Computed values

- a free-standing (-101) film of 8 cation layers cut from monoclinic (P21/c) ZrO2, with 1 HF taken up on each face per 35 Å² cell: r2SCAN+rVV10 (remark: not checked against measurements) avg. cation Bader charge, cation layer no. 1 from surface, avg. of both faces 2.67 e, avg. cation Bader charge, cation layer no. 2 from surface, avg. of both faces 2.68 e, avg. cation Bader charge, cation layer no. 3 from surface, avg. of both faces 2.67 e, avg. cation Bader charge, cation layer no. 4 from surface, avg. of both faces 2.67 e
- free-standing (101) slab of polar orthorhombic (Pca21) HfO$_2$ with 12 cation layers, polar axis along c, 3 H$_2$O adsorbed on each surface and 1 H⁺ transferred from the positive to the negative surface per 36 Å² cell: r2SCAN+rVV10 (remark: not checked against measurements) layer-averaged cation Bader charge (cation layer 1, numbered from the positive face of the polarisation) 2.66 e, layer-averaged cation Bader charge (cation layer 2, numbered from the positive face of the polarisation) 2.68 e, layer-averaged cation Bader charge (cation layer 3, numbered from the positive face of the polarisation) 2.66 e, layer-averaged cation Bader charge (cation layer 4, numbered from the positive face of the polarisation) 2.66 e, layer-averaged cation Bader charge (cation layer 5, numbered from the positive face of the polarisation) 2.66 e, layer-averaged cation Bader charge (cation layer 6, numbered from the positive face of the polarisation) 2.66 e
- free-standing (110) slab of polar orthorhombic (Pca21) Hf$_{0.5}$Zr$_{0.5}$O$_2$ with 8 cation layers, polar axis along c, alternating Hf and Zr planes, 2 H$_2$O adsorbed per 37 Å² surface cell on each side: r2SCAN+rVV10 (remark: not checked against measurements; sensitive to the arrangement of H) avg. cation Bader charge, cation layer no. 1 from higher-vacuum-level surface 2.67 e, avg. cation Bader charge, cation layer no. 2 from higher-vacuum-level surface 2.68 e, avg. cation Bader charge, cation layer no. 3 from higher-vacuum-level surface 2.67 e, avg. cation Bader charge, cation layer no. 4 from higher-vacuum-level surface 2.67 e, avg. cation Bader charge, cation layer no. 5 from higher-vacuum-level surface 2.67 e, avg. cation Bader charge, cation layer no. 6 from higher-vacuum-level surface 2.67 e